{"compound": "MoH2Cp2 adsorbed on Mo(110) precovered with 11.4 NH per nm²", "system": "1.75 nm² cell", "method": "r2SCAN+rVV10//rev-vdW-DF2", "remark": "the same calculation in rev-vdW-DF2 missed its lab check on clean surfaces; it may split as it lands; an adsorbed state may be short-lived; it binds differently on the clean surface", "change in adsorption energy from the clean surface (positive if weaker) [eV]": 2.33}
{"compound": "Hf0.5Zr0.5O2 (polar orthorhombic, No. 29) doped with Mg and W on 3.12% and 3.12% of the cation sites respectively", "system": "stress-free, one quasi-random Hf15Zr15MgWO64 cell, single domain, axis 1 the long one and 3 along the polarization as counted from fluorite", "method": "PBEsol", "remark": "not checked against measurements", "elastic constant C11 [GPa]": 351, "elastic constant C22 [GPa]": 375, "elastic constant C33 [GPa]": 365, "elastic constant C23 [GPa]": 123, "elastic constant C13 [GPa]": 104, "elastic constant C12 [GPa]": 137}
{"compound": "interstitial O in amorphous In-Zn oxide (In:Zn = 1:3)", "system": "at a site where it rests at charge 0 as a peroxide ion, with O bonded to Zn at 1.94 Å, In at 2.17 Å, and O bonded to Zn at 1.98 Å, In at 2.24 Å, In at 2.63 Å", "method": "HISS", "remark": "a learned potential made the glass; not checked against measurements, and a related check on crystals missed; a single hole may be bound too weakly; one site in one model; includes a lasting rearrangement of the glass", "transition level below conduction band (-1/-2) [eV]": 1.66, "transition level above valence band (-1/-2) [eV]": 1.36}
{"compound": "O_i in a-In-Ga-Zn-O (In:Ga:Zn = 3:1:2)", "system": "at a site where it rests at charge 0 as a peroxide ion, with O bonded to Ga at 1.86 Å, In at 2.27 Å, and O bonded to Zn at 2.02 Å, In at 2.32 Å", "method": "HSE06", "remark": "a learned potential made the glass; not checked against measurements, and a related check on crystals missed; one site in one model", "transition level above valence band (0/-2) [eV]": 1.82}
{"compound": "quartz (SiO2)", "space_group": "P3221", "system": "technetium incorporated on the silicon sublattice (Tc(Si)), charge +2, spin 1/2, about C2 symmetry, nucleus: Si with 4 O at 1.60 to 1.64 Å, 4.39 Å from the atom with the most spin, mean of 2 alike", "method": "DD-PBE0 on HSE06 geometries", "net spin on the atom (in its Voronoi cell) [electrons]": 0.000}
{"compound": "amorphous InGaZnO4", "system": "O atom (bonded to 1 In, 1 Ga and 1 Zn; 3.39 Å from the defect) at an O vacancy holding one H (charge -1; as H on metal; the missing O was bonded to 3 In and 1 Ga; nearest metals Ga at 1.5 Å, Zn at 1.9 Å, Ga at 2.2 Å, Zn at 3.2 Å and Ga at 3.3 Å)", "method": "r2SCAN", "remark": "such values missed their lab check; a learned potential made the glass; metals trap two of the electrons, and in HSE06 such forms are almost never as stable as charge +1", "quadrupole coupling C_Q of ¹⁷O [MHz]": 4.19, "field-gradient asymmetry η": 0.66}
{"compound": "In-Ga-Zn oxide (amorphous, 10:1:1 metal atomic ratio)", "system": "In atom (bonded to 6 O; 2.75 Å from the defect) at interstitial H (charge -1; as a hydroxyl; nearest metals Ga at 2.4 Å, In at 2.4 Å, Zn at 2.6 Å, In at 2.8 Å and In at 3.1 Å)", "method": "r2SCAN", "remark": "such values missed their lab check, which had only other elements; a learned potential made the glass; metals trap two of the electrons, and in HSE06 such forms are almost never as stable as charge +1; includes a lasting rearrangement of the glass", "quadrupole coupling C_Q of ¹¹⁵In [MHz]": 251, "field-gradient asymmetry η": 0.59}
{"compound": "rs-AlN with 33.3 cation% Zn and 16.7 cation% Ta", "system": "stress-free, one quasi-random Al24Zn16Ta8N48 cell", "method": "PBEsol", "remark": "not checked against measurements", "lattice constant a [Å]": 4.220}
{"compound": "gaseous IrH2Cl2⁺", "system": "triplet, cation of: dichlorodihydridoiridium", "method": "PBE0-D3(BJ)//ωB97X-D3(BJ)", "remark": "the singlet is spin-contaminated, so the true gap is probably about twice this", "electronic energy of the singlet relative to the triplet [eV]": 0.83}
{"compound": "imidazole adsorbed on Ru(0001), with a quarter layer of O in hcp hollows (2×2)", "system": "coverage 0.99 per nm², intact", "method": "vdW-DF2", "shortest bond from adsorbate N to surface Ru [Å]": 2.27}
{"compound": "In-Ga-Zn oxide (amorphous, 1:1:4 metal atomic ratio)", "system": "O vacancy (charge +1; the missing O was bonded to 2 Ga and 1 Zn; nearest metals Ga at 1.6 Å, Zn at 1.8 Å, Ga at 2.0 Å, Ga at 3.3 Å and Ga at 3.4 Å)", "method": "HSE06", "remark": "not checked against measurements; a learned potential made the glass; it may ionize in a larger cell", "energy relative to the mean of the two neighbouring charge states (positive if this form is never stable) [eV]": 0.92}
{"compound": "amorphous Al2O3 with 7.2 OH/nm²", "system": "reaction benzaldehyde → benzaldehyde* (bound by its C and its O), 1.11 nm² cell", "method": "optB88-vdW//r2SCAN+rVV10", "remark": "not checked against measurements; one patch of a glass that a learned potential made; the product is barely a minimum; the slab has a lower form", "reaction energy (from the separated reactants to the adsorbed products) [eV]": -0.22}